First-principles data

When hexagonal lanthanum sulfofluoride (No. 187) is calculated with LDA (VWN) (remark: doubtful: it includes the strain energy of another functional's geometry), the energy relative to the P4/nmm phase is 68.32 meV per atom. When InBi (F-43m) is calculated with LDA (remark: doubtful: it includes the strain energy of another functional's geometry), the energy relative to the P4/nmm phase is 36.84 meV per atom.